DFT results

[DFT-PBE] ScF3 [Pm-3m], In substituting for Sc, 1 in 8: lattice constant a = 4.077 Å, mean distance from the doped site to its 6 nearest neighbours = 2.073 Å, change in volume per atom = 1.105 %
[optB88-vdW] Zr2As3Se [P4mm], neutral As vacancy (8-fold site), 24-atom cell, from the pure elements (remark: doubtful: it includes the strain energy of another functional's geometry): formation energy = 0.32 eV
[DFT-r2SCAN] Ba2ZrTiO6 [Cm], neutral O vacancy (next to 2 Zr), 30-atom cell, from the pure elements (remark: doubtful: it includes the strain energy of another functional's geometry): formation energy = 7.09 eV
[HSE06@PBE] 4H-ZnS [P6₃mc]: calculated band gap = 3.45 eV; vs measured: band gap 3.85 eV (4H)